{"compound": "bond-breaking step that turns adsorbed SiClI2 into adsorbed SiI2 plus chlorine adatom on Si/Ti-terminated Ti5Si3(0001)", "method": "rev-vdW-DF2", "remark": "the program warned about an electronic state; an earlier saddle may be higher; further bonds break past the saddle", "Cl-Si distance in the transition state (breaking bond) [Å]": 3.25, "magnitude of the transition state's imaginary frequency (rigid slab) [cm-1]": 37, "net Bader charge on the adsorbate in the transition state [e]": -1.21, "zero-point correction to the forward barrier [eV]": -0.02}